Calculated properties

At the r²SCAN+rVV10 level, the band of the rock of BH2 bonded to Ge and Si (mixed with the bend of SiH bonded to three Si; one mode per cell) at the reacting site after the step BH3(g) + H* → BH2* + H2(g) (at a surface Ge atom next to Si) on hydrogen-covered 2×1 silicon (001) surface (slab model with a cell area of 2.4 nm²) (remark: not checked against measurements; the product may have lower forms) shows an I_IR per cell (E ⊥ surface) of 0.1 km/mol.

At the r²SCAN+rVV10 level, a Rh monomer at a close-packed step on Au(100) (remark: this method missed its lab check on metal adatoms; the adatom is metastable, as it's lower once it enters or rearranges the surface; functionals disagree on its spin) shows an E_ad at the lower side of the step edge (isolated-atom reference, negative = stable) of -4.077 eV.

According to RPBE on r²SCAN geometries, molybdenum diffusion by exchange with a vacancy in Ni₃Si [Pm3̄m] (substitutional on the Ni site, paired with a Ni vacancy, chemical potentials limited by the elemental phases or spontaneous vacancy formation, competing compounds neglected) (remark: the same calculation in r2SCAN missed its lab check; an upper bound; diffusion in real samples may be far faster) has a diffusion activation energy at the equilibrium vacancy concentration under Ni-rich conditions of 2.11 eV and a diffusion activation energy at the equilibrium vacancy concentration under Si-rich conditions of 1.54 eV.

At the r²SCAN-D4//ωB97X-D3(BJ) level, an intermediate of the gas-phase protolysis Co(EtCp)2 + HI → Co(EtCp)I + EtCpH (doublet, whose only reacting bonds are the old Co-C and the new H-C; EtCpH: 1-ethylcyclopentadiene) (remark: not checked against measurements) shows a H(298 K) − ΣH(free reactants, 298 K) of 11.5 kJ/mol.

According to r²SCAN+rVV10//rev-vdW-DF2, the surface reaction AlF₃_ad → AlF₂_ad + F_ad on Al-terminated Al₃Ta(110) in the presence of 8.6 coadsorbed C per nm² (periodic surface cell of 1.4 square nanometres) (remark: the same calculation in rev-vdW-DF2 missed its lab check on clean surfaces' barriers; the surface itself rearranges; the layer rearranges into a lower form than its reference; the layer has a lower arrangement that the search missed; counts from the reactant's rearranged layer; the top may be too high, as its layer is in a higher form than the reactant's; may include a further rebuilding of the surface) has an activation energy from the adsorbed reactant of 0.41 eV.

At the RPBE on r²SCAN+rVV10 geometries level, one Sr atom on suspended single-layer 1H-MoS₂ with two adjacent S2 double vacancies, each an empty column (remark: not checked against measurements; assumes that the spin changes freely; a lower state that displaces an atom of the sheet isn't counted) shows a trans-sheet penetration energy barrier measured from the deepest adsorption or binding site of 5.06 eV.

At the r²SCAN level, an O atom (bonded to 2 Ga and 1 Zn; 2.68 Å from the defect) at an O vacancy (charge +2; the missing O was bonded to 2 Ga and 2 Zn; nearest metals Ga at 2.2 Å, Ga at 2.4 Å, Zn at 2.5 Å, Zn at 2.8 Å and Ga at 3.4 Å) in amorphous Ga-Zn oxide (Ga:Zn = 5:1) (remark: not checked against measurements; a learned potential made the glass; without the cell's charged background, about 0.2 eV higher per unit of positive charge; with the core hole its sign may differ) shows an initial-state ΔBE(O 1s) vs. the O mean in the defect-free film of 0.39 eV and an initial-state O 1s core-level binding energy shift relative to the same atom in the defect-free structure of 0.86 eV.

According to RPBE + harmonic transition-state theory on rescaled r²SCAN geometries and vibrations, diffusion of interstitial chlorine in VN [P6̄m2] (Cl on the N site with that atom kicked out in the ground state, along the fastest diffusion direction, [001], at 1 bar Cl₂, assuming a dilute solution and no compound formation) (remark: not checked against measurements; the lowest interstitial has a host atom off its site, which may take a high barrier to reach; in the undisturbed crystal it would dissolve less, bind to vacancies much more strongly and perhaps move faster; the small cell strains the interstitial, raising its energy; the small cell strains the saddle, raising its energy; one saddle of the network is mostly a move of host atoms, with an assumed prefactor; a lower path may have been missed) has a log₁₀ of the permeability Φ (atoms m⁻¹ s⁻¹) at 100 °C of -159.6, a log₁₀ of the permeability Φ (atoms m⁻¹ s⁻¹) at 400 °C of -80.9 and a log₁₀ of the permeability Φ (atoms m⁻¹ s⁻¹) at 800 °C of -44.2.

At the DD-PBE0 on HSE06 geometries level, the Sc(Hf) defect in ferroelectric orthorhombic HfO₂ (charge 0, spin 1/2, about C1 symmetry, nucleus: Hf with 7 O at 2.03 to 2.25 Å, 2.25 Å from the atom with the most spin) (remark: a lower, rearranged state exists; the electron may be partly the host's own; the isotropic part lacks core polarization) shows an isotropic hyperfine coupling constant of ¹⁷⁷Hf of -14.4 MHz and an axial part (A∥ − A_iso)/2 of the ¹⁷⁷Hf hyperfine tensor of -0.67 MHz.

According to r²SCAN + harmonic transition-state theory, near-interface oxygen vacancy in a-Hf₀.₅Zr₀.₅O₂/a-SiO₂ (1.9 Å into the amorphous Hf0.5Zr0.5O2 from interface 1, total charge +1, reaction: H in the O vacancy → the vacancy + H on a nearby anion) (remark: one path at one site in one model; only H's modes are counted; no tunnelling; not checked against measurements) has a factor by which the forward reaction is faster with hydrogen than with deuterium at 125 °C of 1.8 and a factor by which the forward reaction is faster with hydrogen than with deuterium at 400 °C of 1.6.

At the PBEsol on r²SCAN geometries level, an K atom dissolved interstitially in amorphous TaC (seeded in the largest open-volume sites and relaxed, site-averaged) (remark: not checked against measurements; a learned potential made the glass; an estimate, as the glass settled further at some sites; the glass settled further at some sites) shows a solution energy referenced to bulk K of 2.05 eV.

According to rev-vdW-DF2, the reaction Cu(dmap)2* → Cu(dmap)* + dmap* on Al-terminated θ-CuAl2(001) (dmap: 1-dimethylamino-2-propoxide) (remark: this method missed its lab check; a bond is so stretched that an adsorbate may be little more than its pieces) has an activation energy from the adsorbed reactant of 0.18 eV.

According to r²SCAN, an O atom (bonded to 2 In, 1 Ga and 1 Zn; 2.57 Å from the defect) at an O vacancy with one H 2.7 Å away (charge -1; as H on metal; the missing O was bonded to 1 In and 2 Zn; the metals nearest to the vacant site are Zn at 1.2 Å, Zn at 1.8 Å, In at 2.3 Å, Ga at 2.9 Å and Ga at 2.9 Å) in am-InGaZnO₄ (remark: such values missed their lab check; a learned potential made the glass; metals trap two of the electrons, and in HSE06 such forms are almost never as stable as charge +1) has a C_Q(¹⁷O) of -2.42 MHz and an EFG asymmetry parameter η of 0.34.

At the LAK ΔSCF on r²SCAN geometries level, an O atom (neighbours Ga at 1.82 Å (which has 4 O), Ga at 1.82 Å (4 O), Zn at 2.39 Å (5 O); 2.96 Å from the defect) at interstitial H (charge -1; as H on metal; nearest metals Ga at 1.5 Å, Ga at 2.5 Å, Ga at 2.8 Å, Ga at 3.0 Å and Ga at 3.1 Å) in amorphous Ga-Zn-O with Ga:Zn = 2:1 (remark: not checked against measurements; a learned potential made the glass; usually not the lowest form at this charge; without the cell's charged background, about 0.2 eV higher per unit of positive charge) shows an O 1s core-level shift (CLS) from the mean O binding energy in the pristine film of -0.60 eV.

At the rev-vdW-DF2 level, the reaction cyclo[C(CH3)(SiH)CHCHCHCH]* → cyclo[C(CH3)(Si)CHCHCHCH]* + H* on Si-terminated ZrSi2(021) (axes c < a < b) (remark: not checked against measurements) shows a reaction energy at infinite separation of the adsorbed species of -0.56 eV.

At the r²SCAN level, Zn₂SnO₄ (P₄₁₂₂) containing 7.7×10²⁰ cm⁻³ substitutional Ga on Zn sites (3.12% site fraction) (periodic array of neutral dopants, site beside 6 O, at the undoped r2SCAN lattice, a competing form, moved to the site beside 4 O, site symmetry 2) (remark: not checked against measurements) shows an energy relative to the lowest-energy form with site symmetry 2 of 0.26 eV, a mean Ga nearest-neighbour bond length of 1.893 Å, a minimum nearest-neighbor bond length d_min of Ga of 1.878 Å, a maximum Ga–ligand bond length of 1.908 Å and a shift of Ga away from its nominal lattice site of 0.01 Å.